{"compound": "SiO2(101) (α-cristobalite, 4.9 single silanols/nm²)", "system": "band of the O-H stretch of hydrogen-bonded OH bonded to Hf and Si (one mode per cell) at the reacting site before the step O-HfCl3* + H2O → O-HfCl2(OH)* + HCl (earlier: HfCl4 binds at O-H and loses Cl as HCl), A_cell = 1.6 nm²", "method": "r²SCAN+rVV10", "remark": "such values missed their lab check in r2SCAN+rVV10; rough for a hydrogen-bonded group", "anharmonicity-corrected wavenumber (Morse model) [cm-1]": 3326}
{"compound": "hydroxylated monoclinic HfO2(-111), with 2.3 terminal OH and 2.3 bridging OH per nm²", "system": "band of the O-H stretch of hydrogen-bonded OH bonded to two Hf (the lower in wavenumber of 2 such; one mode per cell) at the reacting site after the step O-H* + MoO2Cl2 → O-MoO2Cl* + HCl, 1.3 nm² cell", "method": "r²SCAN+rVV10", "remark": "such values missed their lab check in r2SCAN+rVV10; the product may have lower forms; rough for a hydrogen-bonded group", "anharmonicity-corrected wavenumber (Morse model) [cm-1]": 2975}
{"compound": "AlN(0001) slab with its topmost Al atoms present as 75% Al–NH2 and 25% Al–NH3", "system": "band of the less bonded N-H stretch of hydrogen-bonded NH2 bonded to Al (3 modes per cell), A_cell = 1.0 nm²", "method": "r²SCAN+rVV10", "remark": "the slab has an unscreened polarization field; rough for a hydrogen-bonded group", "anharmonicity-corrected wavenumber (Morse model) [cm-1]": 3361}
{"compound": "α-Al2O3(0001) (hydroxylated, bridging OH: 15.3 nm⁻²)", "system": "band of the O-H stretch of weakly hydrogen-bonded OH bonded to two Al (3 modes per cell) at the reacting site after the step O-H* + HfCl4 → O-HfCl3* + HCl, A_cell = 1.4 nm²", "method": "r²SCAN+rVV10", "remark": "such values missed their lab check in r2SCAN+rVV10; the product may have lower forms; rough for a hydrogen-bonded group", "anharmonicity-corrected wavenumber (Morse model) [cm-1]": 3517}